First-principles data

- YNiCoO$_{4}$ (No. 62): r2SCAN+U energy of formation -2.12 eV per atom
- Ti$_{2}$VRu$_{6}$SnGe$_{2}$ (No. 139): PBEsol energy of formation -0.54 eV per atom
- Ga$_{2}$Se (No. 14): r2SCAN+rVV10 energy of formation -0.40 eV per atom
- Ti$_{2}$MoN$_{4}$ (No. 58): r²SCAN energy of formation -1.28 eV per atom
- V$_{3}$NiSb$_{5}$ (No. 164): r2SCAN+rVV10 energy of formation 0.04 eV per atom
- Zn$_{2}$Ga$_{3}$Ge$_{5}$ (No. 51): r²SCAN energy of formation 0.06 eV per atom
- Cu2Se3 (P3m1): r2SCAN+rVV10 energy of formation -0.14 eV per atom
- CaIn$_{2}$Te$_{4}$ (No. 125): r2SCAN+rVV10 energy of formation -0.81 eV per atom
- Fe$_{5}$Co$_{4}$Sn (No. 166): r²SCAN energy of formation -0.11 eV per atom
- ZnNi3O4 (Pm-3m): r2SCAN+U energy of formation -1.32 eV per atom
- Al$_{3}$C$_{2}$N (No. 166): r²SCAN energy of formation -0.53 eV per atom
- GeSb$_{2}$S$_{7}$ (No. 113): r2SCAN+rVV10 energy of formation -0.03 eV per atom
- LaY2P3 (P63/mcm): r2SCAN+rVV10 energy of formation -1.64 eV per atom
- AlIrO$_{3}$ (No. 160): r²SCAN energy of formation -1.93 eV per atom
- ZrCO$_{4}$ (No. 2): r2SCAN+rVV10 energy of formation -2.55 eV per atom
- PtAgC (No. 147): r²SCAN energy of formation 0.00 eV per atom
- Mg$_{3}$Mo (No. 2): r²SCAN energy of formation 0.07 eV per atom
- Al12O17 (Cmcm): HSE06 energy of formation -2.98 eV per atom
- Nb$_{4}$Fe$_{2}$Ge (No. 191): PBEsol energy of formation -0.27 eV per atom
- MgTaO (No. 11): r²SCAN energy of formation -1.93 eV per atom
- Hf$_{2}$GeO$_{5}$ (No. 62), nonmagnetic calculation: r2SCAN+rVV10 energy of formation -3.12 eV per atom
- TlCd2AuS4 (I4/m): r2SCANh energy of formation -0.45 eV per atom
- YCuNiS$_{4}$ (No. 91): r2SCAN+rVV10 energy of formation -0.99 eV per atom
- NiBTe$_{3}$ (No. 164): r2SCAN+rVV10 energy of formation -0.05 eV per atom
- Mn$_{3}$Zn (No. 63): r²SCAN energy of formation -0.06 eV per atom
- YHfGe2N5 (P21/m): r²SCAN energy of formation -0.90 eV per atom
- Pb$_{3}$Se$_{4}$ (No. 24): r2SCAN+rVV10 energy of formation -0.41 eV per atom
- CoAl2 (C2/m): r²SCAN energy of formation -0.30 eV per atom
- CaFe2O4-type MgAl$_{2}$O$_{4}$: r²SCAN energy of formation -3.16 eV per atom [measured: MgAl2O4 (spinel, Fd-3m): formation enthalpy = -549.5 kcal/mol (298.15 K, activity-corrected Al-Mg melt equilibrium)]
- NiPd$_{3}$Te (No. 139): r²SCAN energy of formation -0.15 eV per atom
- Ag3NiNbO5 (P-1): r2SCAN+U energy of formation -1.40 eV per atom
- Cu$_{2}$Sn$_{3}$SiN$_{4}$ (No. 4): r2SCAN+rVV10 energy of formation -0.17 eV per atom